Computed values

With r2SCAN+rVV10, we obtain for cubic Na3SbTe3 (P2_13, cubic) a bulk modulus of 18 GPa.

With r2SCAN, we obtain for a (001) slab of triclinic Sr16Bi7PdPtSc7O48 (P1, triclinic) a surface energy of 1.1 J/m².

Calculations on orthorhombic Na2SrTeI2 (Ibam, orthorhombic) with HSE06 yield a calculated least direct gap of 3.62 eV.

With r2SCAN, we obtain for orthorhombic CaCu2HfO4 (Pnnm, orthorhombic) a formation energy of -2.4 eV per atom.

Calculations on a (112) slab of orthorhombic Ca2MgPd2 (Immm, orthorhombic) with RPBE (remark: on (112), next to Ca, Mg and Pd) yield an energy of H2's fragments side by side in RPBE of -0.17 eV.

With r2SCAN, we obtain for KAgF2 (R-3m) a magnetic moment of 0.0 μB per atom.

With r2SCAN, we obtain for Sc2Be15Si2 (R-3m) a shear modulus of 130 GPa and a Young's modulus of 285 GPa.

Calculations on a neutral O vacancy in ScAl(BO3)2 (R-3) with r2SCAN with the RPA's correction yield an energy of a vacancy of O with the RPA's correction of 7.09 eV.

Calculations on the (0001) surface of BSCl (P321) with r2SCAN+rVV10 yield an ionization energy of 6.0 eV.

Calculations on rhombohedral Y16Ni15AlO55F (R3m, rhombohedral) with r2SCAN+U yield a magnetic moment of 0.0 μB per atom.

Calculations on hexagonal Ta36AuSi17C18 (P-6m2, hexagonal) with r2SCAN yield a shear modulus of 118 GPa and a Young's modulus of 304 GPa.

With r2SCAN+rVV10, we obtain for trigonal Ca7Cd2Se3S6 (P-3m1, trigonal) a magnetic moment of 0.0 μB per atom.

Calculations on orthorhombic Ta2SbO6F3 (I222, orthorhombic) with r2SCAN yield a density of 5.87 g/cm³, an energy above competing phases of 31 meV/atom and a cohesive energy of 5.91 eV/atom.

With r2SCAN, we obtain for cubic CsPb26HSe26 (Fm-3m, cubic) a volume of 30 Å³ per atom.

With r2SCAN+rVV10, we obtain for Cr2TiO8 (P213) a formation energy of -2.1 eV per atom.

Calculations on hexagonal Ni2Zn3Sn2 (P6_3/mmc, hexagonal) with r2SCAN yield a magnetic moment of 0.0 μB per atom.

Calculations on Ti3WC4 (C2/m) with r2SCAN yield a formation energy of -0.8 eV per atom.

Calculations on rhombohedral ScInN2 (R-3m, rhombohedral) with r2SCAN yield a shear modulus of 117 GPa and a Young's modulus of 293 GPa.

With r2SCAN, we obtain for BaLaW2ON5 (Cm) a bulk modulus of 125 GPa.

Calculations on a (10-1) slab of monoclinic La2SiO5 with r2SCAN yield a semilocal ionisation energy of 6.23 eV and a semilocal electron affinity of 1.12 eV.

With r2SCAN+rVV10, against HSE06's band edges, we obtain for H at an interstitial site (H_i) in monoclinic Se8S (C2, monoclinic) (remark: relaxed again to a volume 9% smaller than its try's) a defect's donor level, below the conduction-band bottom of 0.91 eV, a defect's acceptor level, above the valence-band top of 0.89 eV, a defect's deepest level, from the nearer band edge of 0.83 eV and a formation energy of interstitial H⁺ at the valence-band top of 0.84 eV.

With r2SCAN, we obtain for orthorhombic ZnTiO3 (Imma, orthorhombic) a density of 4.82 g/cm³, an energy above competing phases of 10 meV/atom and a cohesive energy of 5.59 eV/atom. As measured, ZnTiO3 (R-3) has a density of 5.12 g/cm³ (298 K).

With r2SCAN+rVV10, we obtain for monoclinic NaLiBi2Se4 (P2/m, monoclinic) a bulk modulus of 41 GPa.

Calculations on Nb3V (Fm-3m) with r2SCAN+rVV10 yield a formation energy of 0.0 eV per atom.